DFT results

formula, symmetry, system, functional, remark, result
F-terminated m-ZrO₂(-111) (18.0 F nm⁻²), -, "reaction Zr(NMe2)2* + 2 F* → Zr vacancy + ZrF2(NMe2)2(g) at a top Zr atom (originally bonded to 6 F; already out on the surface, 6.4 Å from its lattice site), in a rebuilt form of the surface, 1.33 nm² cell", RPBE//r2SCAN+rVV10, "not checked against measurements; includes a rearrangement of the surface; the surface has many rebuilt forms, and lower ones may exist; the surface is metastable, as it has a lower form", E_des(etch product) 0.30 eV
monoclinic HfO₂, "P2₁/c, monoclinic", "hydrogen interstitial defect next to an oxygen vacancy, on the O site with 3 Hf neighbours at a mean 2.08 Å, net spin 1 μB at charge 0 and 0 μB at charge -1, in a metastable form at charge -1", r2SCAN, one charge is never the lowest (negative U); one vibration describes it poorly; the host also self-traps holes; such values missed their lab check, PL band width W(0 K) for hole capture by the -1 state 0.45 eV